Computed values

Br2 Cd1 P2 Y2 [R3m, no. 160] by DFT (PBE) => mean atomic volume 29.9 A^3/atom